Calculated properties

Meep, on r2SCAN+U with the gap of HSE06 run on Cu3ZnV4O14 (P1, #1) finished: wire-grid polarizer extinction ratio at 365 nm = 0.2 dB, WGP transmission T (λ = 365 nm) = 96 %